DFT results

| Crystal | Symmetry | Theory | Remark | Computed band gap [eV] |
|---|---|---|---|---|
| TlCu2SnCl8 | #2 | HSE06 | - | 1.02 |
| InAl3As4 | P-43m | HSE06 | - | 2.18 |
| FrTbO2 | #194 | r2SCAN | 4f levels left out | 3.17 |
| Au2SiTe3 | Cc | HSE06 | - | 1.43 |